An O atom (bonded to 1 In and 2 Ga; 3.46 Å from the defect) at an O vacancy (charge +2; the missing O was bonded to 1 In and 2 Ga; nearest metals Ga at 1.9 Å, Ga at 2.1 Å, In at 2.4 Å, In at 3.4 Å and In at 3.6 Å) in amorphous indium-gallium oxide (1:1 In:Ga) was studied in r²SCAN (remark: such values missed their lab check; a learned potential made the glass), where its ¹⁷O quadrupolar coupling constant C_Q equals 4.58 MHz and its quadrupole asymmetry parameter η equals 0.37.
Within HSE06 on r2SCAN geometries, an O atom (bonded to 2 In, 1 Ga and 1 Zn; 3.92 Å from the defect) at an O vacancy holding two H (charge +2; as one H on metal and a hydroxyl; the missing O was bonded to 2 Ga and 1 Zn; nearest metals Ga at 1.7 Å, Zn at 2.1 Å, Ga at 2.9 Å, Ga at 3.1 Å and Zn at 3.3 Å) in a-InGaZnO (In:Ga:Zn = 1:2:1) (remark: such values missed their lab check; a learned potential made the glass; includes a lasting rearrangement of the glass) is found to have a ¹⁷O quadrupolar coupling constant C_Q of -2.05 MHz.
An O atom (bonded to 4 In; 3.57 Å from the defect) at an O vacancy holding one H (charge +1; as H on metal; the missing O was bonded to 4 In; nearest metals In at 2.2 Å, In at 2.4 Å, In at 2.6 Å, In at 2.7 Å and Ga at 2.9 Å) in amorphous indium-gallium oxide (3:1 In:Ga) was studied in HSE06 on r2SCAN geometries (remark: such values missed their lab check; a learned potential made the glass), where its ¹⁷O quadrupolar coupling constant C_Q equals 3.08 MHz.
An O atom (bonded to 1 In and 2 Ga; 2.40 Å from the defect) at an O vacancy (charge 0; the missing O was bonded to 3 Ga; nearest metals Ga at 1.5 Å, Ga at 1.5 Å, Ga at 3.4 Å, Ga at 3.7 Å and Ga at 3.7 Å) in amorphous indium-gallium oxide (1:5 In:Ga) was studied in r²SCAN (remark: such values missed their lab check; a learned potential made the glass; includes a lasting rearrangement of the glass), where its ¹⁷O quadrupolar coupling constant C_Q equals 4.03 MHz and its quadrupole asymmetry parameter η equals 0.72.
Within HSE06 on r2SCAN geometries, an O atom (bonded to 3 In; 3.25 Å from the defect) at an O vacancy (charge 0; the missing O was bonded to 3 In and 1 Zn; nearest metals In at 1.8 Å, In at 2.1 Å, Zn at 2.4 Å, In at 2.4 Å and Ga at 2.9 Å) in a-InGaZnO (In:Ga:Zn = 3:1:1) (remark: such values missed their lab check; a learned potential made the glass) is found to have a ¹⁷O quadrupolar coupling constant C_Q of 4.06 MHz.
Within HSE06 on r2SCAN geometries, an O atom (bonded to 3 In and 1 Ga; 3.55 Å from the defect) at interstitial H (charge -1; as a hydroxyl; nearest metals Ga at 2.4 Å, In at 2.6 Å, Ga at 2.8 Å, In at 3.0 Å and In at 3.1 Å) in amorphous In-Ga oxide (In:Ga = 2:1) (remark: such values missed their lab check; a learned potential made the glass; metals trap two of the electrons, and in HSE06 such forms are almost never as stable as charge +1) is found to have a ¹⁷O quadrupolar coupling constant C_Q of -2.19 MHz.
An O atom (bonded to 1 In and 2 Ga; 2.96 Å from the defect) at an O vacancy holding two H (charge +2; as one H on metal and a hydroxyl; the missing O was bonded to 1 In, 1 Ga and 1 Zn; nearest metals Ga at 2.0 Å, In at 2.2 Å, Zn at 2.2 Å, Ga at 3.2 Å and Ga at 3.8 Å) in a-InGaZnO (In:Ga:Zn = 1:4:1) was studied in LAK on r2SCAN geometries (remark: such values missed their lab check; a learned potential made the glass), where its ¹⁷O quadrupolar coupling constant C_Q equals 4.98 MHz.
An O atom (bonded to 2 In, 1 Ga and 1 Zn; 3.09 Å from the defect) at an O vacancy (charge +2; the missing O was bonded to 3 In and 1 Ga; nearest metals In at 2.4 Å, In at 2.5 Å, Ga at 2.6 Å, In at 2.8 Å and Zn at 3.4 Å) in a-InGaZnO (In:Ga:Zn = 5:1:6) was studied in r²SCAN (remark: such values missed their lab check; a learned potential made the glass; the sign means little, as η is near 1), where its ¹⁷O quadrupolar coupling constant C_Q equals 3.37 MHz and its quadrupole asymmetry parameter η equals 0.95.
An O atom (bonded to 2 Ga and 1 Zn; 3.53 Å from the defect) at interstitial H (charge -1; as a hydroxyl; nearest metals Zn at 2.3 Å, Ga at 2.4 Å, Zn at 2.9 Å, Ga at 2.9 Å and Ga at 3.1 Å) in amorphous gallium-zinc oxide (2:1 Ga:Zn) was studied in HSE06 on r2SCAN geometries (remark: such values missed their lab check; a learned potential made the glass; metals trap two of the electrons; includes a lasting rearrangement of the glass), where its ¹⁷O quadrupolar coupling constant C_Q equals 5.86 MHz.
An O atom (bonded to 3 In and 1 Zn; 2.91 Å from the defect) at an O vacancy holding one H (charge +1; as H on metal; the missing O was bonded to 3 In; nearest metals In at 2.1 Å, In at 2.2 Å, In at 2.6 Å, Ga at 2.7 Å and Ga at 3.2 Å) in a-InGaZnO (In:Ga:Zn = 2:1:3) was studied in r²SCAN (remark: such values missed their lab check; a learned potential made the glass), where its ¹⁷O quadrupolar coupling constant C_Q equals 2.32 MHz and its quadrupole asymmetry parameter η equals 0.17.
Within LAK on r2SCAN geometries, an O atom (bonded to 1 In, 1 Ga and 1 Zn; 2.35 Å from the defect) at interstitial H (charge +1; as a hydroxyl; nearest metals Ga at 2.5 Å, Ga at 2.5 Å, Ga at 3.3 Å, Zn at 3.4 Å and Ga at 3.5 Å) in a-InGaZnO (In:Ga:Zn = 1:3:2) (remark: such values missed their lab check; a learned potential made the glass) is found to have a ¹⁷O quadrupolar coupling constant C_Q of 4.20 MHz.
Within HSE06 on r2SCAN geometries, an O atom (of a hydroxyl; neighbours Ga at 1.87 Å (which has 4 O), Zn at 2.16 Å (5 O); H at 0.971 Å; 0.97 Å from the defect) at interstitial H (charge -1; as a hydroxyl; nearest metals Ga at 2.3 Å, Zn at 2.6 Å, Zn at 2.7 Å, Ga at 2.7 Å and Ga at 3.4 Å) in amorphous gallium-zinc oxide (1:5 Ga:Zn) (remark: such values missed their lab check; a learned potential made the glass; metals trap two of the electrons, and in HSE06 such forms are almost never as stable as charge +1) is found to have a ¹⁷O quadrupolar coupling constant C_Q of -6.69 MHz and a quadrupole asymmetry parameter η of 0.52.
An O atom (bonded to 2 In and 1 Zn; 3.51 Å from the defect) at an O vacancy (charge +2; the missing O was bonded to 2 Ga and 2 Zn; nearest metals Ga at 2.1 Å, Zn at 2.2 Å, Zn at 2.3 Å, Ga at 2.4 Å and In at 3.4 Å) in amorphous InGaZnO4 (cooled at 3 K/ps) was studied in r²SCAN (remark: such values missed their lab check; a learned potential made the glass), where its ¹⁷O quadrupolar coupling constant C_Q equals 5.35 MHz and its quadrupole asymmetry parameter η equals 0.43.
Within LAK on r2SCAN geometries, an O atom (bonded to 1 In and 3 Zn; to 1 In and 2 Zn without the defect; 2.21 Å from the defect) at an O vacancy (charge +2; the missing O was bonded to 2 In and 2 Zn; nearest metals In at 2.1 Å, Zn at 2.4 Å, In at 2.5 Å, Zn at 2.7 Å and Zn at 2.9 Å) in amorphous In-Ga-Zn oxide (In:Ga:Zn = 5:1:3) (remark: such values missed their lab check; a learned potential made the glass; includes a lasting rearrangement of the glass) is found to have a ¹⁷O quadrupolar coupling constant C_Q of -1.44 MHz.
An O atom (bonded to 2 In and 1 Ga; to 3 In and 1 Ga without the defect; 2.85 Å from the defect) at an O vacancy (charge +2; the missing O was bonded to 1 In, 1 Ga and 1 Zn; nearest metals In at 2.2 Å, Ga at 2.5 Å, Zn at 2.7 Å, Zn at 2.7 Å and In at 3.5 Å) in a-InGaZnO (In:Ga:Zn = 3:2:1) was studied in r²SCAN (remark: such values missed their lab check; a learned potential made the glass), where its ¹⁷O quadrupolar coupling constant C_Q equals 2.96 MHz and its quadrupole asymmetry parameter η equals 0.60.
Within HSE06 on r2SCAN geometries, an O atom (bonded to 1 In and 3 Zn; 3.14 Å from the defect) at an O vacancy holding one H (charge -1; as H on metal; the missing O was bonded to 1 In and 3 Zn; nearest metals In at 1.7 Å, Zn at 1.9 Å, Zn at 2.0 Å, Zn at 2.2 Å and Zn at 3.1 Å) in amorphous indium-zinc oxide (1:3 In:Zn) (remark: such values missed their lab check; a learned potential made the glass; it may ionize in a larger cell; metals trap two of the electrons, and in HSE06 such forms are almost never as stable as charge +1) is found to have a ¹⁷O quadrupolar coupling constant C_Q of -2.67 MHz.
Within HSE06 on r2SCAN geometries, an O atom (bonded to 3 In and 1 Zn at 2.06 to 2.16 Å) in amorphous In-Zn oxide (In:Zn = 1:1) (defect-free, quenched sample 5) (remark: such values missed their lab check; a learned potential made the glass) is found to have a ¹⁷O quadrupolar coupling constant C_Q of -3.61 MHz.
Within r²SCAN, an O atom (bonded to 1 In, 2 Ga and 1 Zn; to 1 In and 2 Ga without the defect; 2.62 Å from the defect) at interstitial H (charge -1; as H on metal; nearest metals Ga at 1.7 Å, Zn at 1.8 Å, Ga at 2.7 Å, Ga at 3.1 Å and In at 3.2 Å) in a-InGaZnO (In:Ga:Zn = 2:3:1) (remark: such values missed their lab check; a learned potential made the glass; usually not the lowest form at this charge) is found to have a ¹⁷O quadrupolar coupling constant C_Q of 4.26 MHz and a quadrupole asymmetry parameter η of 0.87.
An O atom (bonded to 2 Ga and 1 Zn; 2.83 Å from the defect) at interstitial H (charge +1; as a hydroxyl; nearest metals Zn at 2.4 Å, Zn at 2.6 Å, Ga at 2.6 Å, In at 2.8 Å and Ga at 2.8 Å) in a-InGaZnO (In:Ga:Zn = 1:1:2) was studied in r²SCAN (remark: such values missed their lab check; a learned potential made the glass), where its ¹⁷O quadrupolar coupling constant C_Q equals 5.53 MHz and its quadrupole asymmetry parameter η equals 0.52.
An O atom (of a hydroxyl; neighbours Ga at 1.92 Å (which has 4 O), Ga at 1.95 Å (4 O); H at 0.974 Å; 0.97 Å from the defect) at an O vacancy holding two H (charge +2; as one H on metal and a hydroxyl; the missing O was bonded to 2 Ga and 1 Zn; nearest metals Ga at 1.9 Å, Ga at 1.9 Å, Ga at 3.5 Å, Zn at 3.8 Å and Ga at 3.8 Å) in amorphous gallium-zinc oxide (1:1 Ga:Zn) was studied in LAK on r2SCAN geometries (remark: such values missed their lab check; a learned potential made the glass; includes a lasting rearrangement of the glass; the sign means little, as η is near 1), where its ¹⁷O quadrupolar coupling constant C_Q equals 7.18 MHz and its quadrupole asymmetry parameter η equals 0.90.
An O atom (bonded to 1 In and 2 Ga at 1.80 to 2.15 Å) in amorphous indium-gallium oxide (1:2 In:Ga) (defect-free, quenched sample 6) was studied in r²SCAN (remark: such values missed their lab check; a learned potential made the glass), where its ¹⁷O quadrupolar coupling constant C_Q equals 5.47 MHz and its quadrupole asymmetry parameter η equals 0.22.
An O atom (bonded to 1 In and 3 Zn; 3.58 Å from the defect) at two interstitial H from a split H2 (charge 0; as one H on metal and a hydroxyl; the metals nearest to either H are Zn at 1.7 Å, Zn at 1.7 Å, Zn at 2.3 Å, Zn at 2.4 Å and Zn at 2.6 Å) in amorphous indium-zinc oxide (1:5 In:Zn) was studied in LAK on r2SCAN geometries (remark: such values missed their lab check; a learned potential made the glass), where its ¹⁷O quadrupolar coupling constant C_Q equals -2.34 MHz.
An O atom (bonded to 3 Ga at 1.89 to 1.92 Å) (the lower in coupling of 2 such) in amorphous Ga2O3 (defect-free, quenched sample 8) was studied in HSE06 on r2SCAN geometries (remark: such values missed their lab check; a learned potential made the glass), where its ¹⁷O quadrupolar coupling constant C_Q equals 5.69 MHz.
Within HSE06 on r2SCAN geometries, an O atom (bonded to 1 In and 3 Zn; 3.75 Å from the defect) at interstitial H (charge -1; as a hydroxyl; nearest metals Zn at 2.5 Å, In at 2.8 Å, Zn at 2.9 Å, Zn at 3.1 Å and In at 3.1 Å) in amorphous indium-zinc oxide (1:2 In:Zn) (remark: such values missed their lab check; a learned potential made the glass; it may ionize in a larger cell; metals trap two of the electrons, and in HSE06 such forms are almost never as stable as charge +1) is found to have a ¹⁷O quadrupolar coupling constant C_Q of 2.03 MHz.
Within LAK on r2SCAN geometries, an O atom (bonded to 3 Ga; 3.24 Å from the defect) at an O vacancy (charge 0; the missing O was bonded to 3 Ga; nearest metals Ga at 1.5 Å, Ga at 1.6 Å, Ga at 2.1 Å, Ga at 3.6 Å and Ga at 3.7 Å) in amorphous gallium-zinc oxide (5:1 Ga:Zn) (remark: such values missed their lab check; a learned potential made the glass) is found to have a ¹⁷O quadrupolar coupling constant C_Q of 5.20 MHz.
An O atom (bonded to 4 In; 2.81 Å from the defect) at an O vacancy (charge +2; the missing O was bonded to 3 In; nearest metals In at 2.3 Å, In at 2.3 Å, In at 2.4 Å, Zn at 3.1 Å and In at 3.6 Å) in amorphous indium-zinc oxide (2:1 In:Zn) was studied in LAK on r2SCAN geometries (remark: such values missed their lab check; a learned potential made the glass), where its ¹⁷O quadrupolar coupling constant C_Q equals 1.36 MHz.
An O atom (bonded to 4 In; 2.72 Å from the defect) at an O vacancy holding two H (charge 0; as two H on metals; the missing O was bonded to 3 In; nearest metals In at 1.8 Å, In at 2.3 Å, In at 2.4 Å, In at 3.1 Å and In at 3.3 Å) in amorphous indium-zinc oxide (5:1 In:Zn) was studied in LAK on r2SCAN geometries (remark: such values missed their lab check; a learned potential made the glass; the sign means little, as η is near 1), where its ¹⁷O quadrupolar coupling constant C_Q equals 2.27 MHz.
Within r²SCAN, an O atom (bonded to 4 Zn; 3.74 Å from the defect) at an O vacancy (charge +2; the missing O was bonded to 1 Ga and 3 Zn; nearest metals Ga at 2.1 Å, Zn at 2.3 Å, Zn at 2.4 Å, Zn at 2.5 Å and Zn at 3.2 Å) in amorphous Ga-Zn oxide (Ga:Zn = 1:2) (remark: such values missed their lab check; a learned potential made the glass) is found to have a ¹⁷O quadrupolar coupling constant C_Q of 2.56 MHz and a quadrupole asymmetry parameter η of 0.17.
Within HSE06 on r2SCAN geometries, an O atom (bonded to 1 In, 1 Ga and 2 Zn; 3.82 Å from the defect) at an O vacancy holding one H (charge -1; as H on metal; the missing O was bonded to 1 In, 1 Ga and 1 Zn; nearest metals Zn at 1.5 Å, Ga at 1.8 Å, In at 2.0 Å, Ga at 2.7 Å and Zn at 3.5 Å) in a-InGaZnO (In:Ga:Zn = 2:1:1) (remark: such values missed their lab check; a learned potential made the glass; the structure isn't a minimum in HSE06; it may ionize in a larger cell; metals trap two of the electrons, and in HSE06 such forms are almost never as stable as charge +1) is found to have a ¹⁷O quadrupolar coupling constant C_Q of 4.25 MHz.